r²SCAN run on AcNiC2 (space group Amm2), (113) surface, no spin finished: surface formation energy = 1.12 J m⁻²
r²SCAN run on gadolinium indium gallium selenide GdIn₆GaSe₂₀ (space group P2₁, monoclinic), (100)-oriented surface finished: surface formation energy = 0.11 J m⁻²
r2SCAN+rVV10 run on w-boron nitride (112̄0) finished: surface formation energy = 2.72 J m⁻²
r²SCAN run on Ir₂InScSr₃Ba₃O₁₂ (112̄0) (space group R32, rhombohedral) finished: surface formation energy = 0.90 J m⁻²
r²SCAN run on Mn2C (space group I41/amd), (100) surface finished: surface formation energy = 1.51 J m⁻²
r²SCAN run on calcium yttrium oxide Ca₅Y₂O₈ (space group C2/m, monoclinic), (111)-oriented surface finished: surface formation energy = 1.02 J m⁻²
r2SCAN+rVV10 run on Rh₅Zn₂In₅ intermetallic (space group Pmn2₁, orthorhombic), (100)-oriented surface finished: surface formation energy = 1.36 J m⁻²
r²SCAN run on TiCuAg₂ intermetallic (space group Pmmn, orthorhombic), (001)-oriented surface finished: surface formation energy = 1.25 J m⁻²
r²SCAN run on GaCu₄NiSr₂Ba₂ (001) (space group P2₁/m, monoclinic), NM calculation finished: surface formation energy = 0.20 J m⁻²
r²SCAN run on Pd5Au4Sn (space group P4/m), (201) surface finished: surface formation energy = 1.35 J m⁻²
r2SCAN+U run on beryllium nickel aluminum oxide BeNiAl₄O₈ (space group P6₃mc, hexagonal), (101̄0)-oriented surface finished: surface formation energy = 1.91 J m⁻²
r2SCAN+rVV10 run on TeF₆ (tellurium(VI) fluoride) (space group R3̄, rhombohedral), (101̄1)-oriented surface finished: surface formation energy = 0.12 J m⁻²
r²SCAN run on GaMg₁₁Se₈S₄ (101̄) (space group P1, triclinic) (remark: perhaps lowered by a distortion) finished: surface formation energy = 0.67 J m⁻²
r²SCAN run on γ-NiZrH₃ (021), NM calculation finished: surface formation energy = 1.36 J m⁻²
r²SCAN run on ThCo5 (space group P6/mmm), (20-21) surface finished: surface formation energy = 1.92 J m⁻²
r²SCAN run on Ag₂Pt₆CaNaB₂ (101̄0) (space group P6/mmm, hexagonal) finished: surface formation energy = 1.42 J m⁻²
r²SCAN run on TaFeCo intermetallic (space group Imma, orthorhombic), (101)-oriented surface finished: surface formation energy = 2.91 J m⁻²
r²SCAN run on Cu₅NaAs₂S₈ (320) (space group Pm, monoclinic) (remark: may be polar) finished: surface formation energy = 0.28 J m⁻²
r²SCAN run on titanium germanide Ti₃Ge (space group Cmcm, orthorhombic), (112)-oriented surface finished: surface formation energy = 1.96 J m⁻²
r²SCAN run on Sn₅Ta₆Ti₁₂C₁₂Sb₄ (0001) (space group P6̄2m, hexagonal) finished: surface formation energy = 0.14 J m⁻²
r2SCAN+rVV10 run on Ba4Sb2Te (space group Pbam), (130) surface finished: surface formation energy = 0.50 J m⁻²
r2SCAN+rVV10 run on La2BeB7 (space group Pnma), (101) surface finished: surface formation energy = 2.06 J m⁻²
r²SCAN run on magnesium zinc gallium selenide Mg₈Zn₃GaSe₁₂ (space group Cm, monoclinic), (301̄)-oriented surface (remark: may be polar) finished: surface formation energy = 0.48 J m⁻²
r2SCAN+rVV10 run on potassium lutetium copper selenide KLu₂CuSe₄ (space group Cmcm, orthorhombic), (130)-oriented surface finished: surface formation energy = 0.59 J m⁻²
r²SCAN run on ZrCu₄Zn intermetallic (space group F4̄3m, cubic), (211)-oriented surface finished: surface formation energy = 1.88 J m⁻²
r2SCAN+rVV10 run on magnesium beryllium iodide MgBeI₄ (space group I222, orthorhombic), (310)-oriented surface finished: surface formation energy = 0.10 J m⁻²
r²SCAN run on La₂CuGa₃ intermetallic (space group P6̄m2, hexagonal), (101̄3)-oriented surface finished: surface formation energy = 1.08 J m⁻²
r²SCAN run on tungsten osmium silicide WOsSi (space group F4̄3m, cubic), (331)-oriented surface finished: surface formation energy = 2.89 J m⁻²
r²SCAN run on IrPt₃Pb₄ intermetallic (space group P2₁/m, monoclinic), (016)-oriented surface finished: surface formation energy = 0.88 J m⁻²
r²SCAN run on Sc₃₁AgSe₃₂S₁₆ (131) (space group C2/m, monoclinic) finished: surface formation energy = 0.52 J m⁻²
r²SCAN run on Ti2TcFe (space group P4/mmm), (101) surface finished: surface formation energy = 2.66 J m⁻²
r²SCAN run on ordered Hf₀.₂₅Ti₀.₇₅Ru (110) (space group Im3̄m, cubic) finished: surface formation energy = 2.69 J m⁻²